Within PET-OMat-S (machine-learned potential), monoclinic Sr4Mg2SbAs3 [Cm] is found to have a transverse sound velocity vt of the polycrystalline aggregate of 2.394 km s⁻¹ and a Debye temperature ΘD from the average sound velocity of 252.5 K.

triclinic Na5LiCl3Br3 [P1] was studied in PBEsol, where its transverse sound velocity vt of the polycrystalline aggregate equals 1.117 km s⁻¹ and its Debye temperature ΘD from the average sound velocity equals 121.4 K.

monoclinic Si2Se3S [C2] was studied in PET-OMAD-S+D3(BJ) (machine-learned potential) (remark: doubtful: it relaxed to a cell whose proportions differ from the given one's by over 8%), where its transverse sound velocity vt of the polycrystalline aggregate equals 2.227 km s⁻¹ and its Debye temperature ΘD from the average sound velocity equals 259.9 K.

Within MACE-MPA-0 (machine-learned potential), monoclinic Rb4Pd2As3P [Pm] is found to have a transverse sound velocity vt of the polycrystalline aggregate of 1.577 km s⁻¹ and a Debye temperature ΘD from the average sound velocity of 166.2 K.

rhombohedral Cs3Ga3SbAs2H3 [R3] was studied in PBEsol, where its transverse sound velocity vt of the polycrystalline aggregate equals 2.013 km s⁻¹ and its Debye temperature ΘD from the average sound velocity equals 227.5 K.

trigonal Hf3ZrIn2 [P-3m1] was studied in PET-OMAD-S (machine-learned potential), where its transverse sound velocity vt of the polycrystalline aggregate equals 2.099 km s⁻¹ and its Debye temperature ΘD from the average sound velocity equals 252.1 K.

Within PBEsol, monoclinic V3CoIr2 [C2/m] is found to have a transverse sound velocity vt of the polycrystalline aggregate of 2.913 km s⁻¹ and a Debye temperature ΘD from the average sound velocity of 415.8 K.

monoclinic AgAlTeSe [Pm] was studied in PET-MAD-S 1.6 (machine-learned potential), where its transverse sound velocity vt of the polycrystalline aggregate equals 1.653 km s⁻¹ and its Debye temperature ΘD from the average sound velocity equals 182.8 K.